{"formula": "second intermediate state on the reaction path for Ti–O bond rupture by HCl in water-solvated TiF₃-OTi(OH)₃ (cluster model for TiO₂)", "case": "3 further explicit waters, etchant at 1 mol/L, its parts already together, a path on which the metal first binds the new group; at this point: with the bond whole and a new group other than water on the metal", "xc": "B3LYP-D4/C-PCM", "remark": "a structure keeps a stray imaginary mode", "angle between the newly formed bond and the leaving-group bond [degrees]": 169}